Computed values

Q: What does B3LYP-D4/C-PCM give for the first transition state in the aqueous cleavage of the Si-N bond of Si(OSiH3)2(OH)-NHSiH3 (a cluster model of silicon oxynitride) by HF2⁻ (3 further explicit waters, etchant at 1 mol/L, associative path; at this point: Si-F forms)?
A: The Si-N distance (bond to the leaving group) is 1.757 Å, the magnitude of the imaginary frequency is 118 cm-1, the Si-F distance (forming bond) is 2.318 Å and the angle between the forming bond and the bond to the leaving group is 79 degrees.